Simulation summary

K2Ni2CoF9 (P4/nmm) by r2SCAN+U -> theoretical minimum direct band gap 2.14 eV
Rh₂LaH₄ (I4₁/a, #88) by r2SCAN -> mass density 7.87 g/cm3, cohesive energy per atom 3.87 eV/atom, N(EF) 0.489 per eV per atom
Na₂BO₄H₄Cl (P4/nmm, #129) by evGW0 -> theoretical band gap Eg 9.26 eV
Ni₄FeP (Cmcm, #63) by r2SCAN -> mass density 8.14 g/cm3, E_compound − E_competing phases 110 meV per atom, cohesive energy per atom 4.66 eV/atom, N(EF) 0.80 per eV per atom
CdAu₂Cs₂As₂ (C2/m, #12) by r2SCAN -> formation energy from the elements -0.52 eV/atom
ZrBrCl (Pnma, #62) by HSE06 -> theoretical band gap Eg 1.21 eV
CuRb₅P₂ (R3̄m, #166) by r2SCAN+rVV10 -> bulk modulus 21 GPa
CuRb₃C₄ (R3̄m, #166) by DD-r2SCANH with spin-orbit coupling -> DD-r2SCANH minimum direct gap minus fundamental gap 0.07 eV
cadmium disulfate (P2₁/c, #14), start: r²SCAN by GW (G0W0@r2SCAN) -> theoretical band gap Eg 7.97 eV
LaZrSb (P4/nmm) by r2SCAN+rVV10 -> shear modulus G 38 GPa, Young's modulus 97 GPa
ReP₂O₇ (Pnnm, #58) by r2SCAN -> mass density 4.10 g/cm3, E_compound − E_competing phases 49 meV per atom, cohesive energy per atom 5.45 eV/atom
lithium strontium orthosilicate (I4̄2m, #121) by r2SCAN -> mass density 3.62 g/cm3, cohesive energy per atom 5.51 eV/atom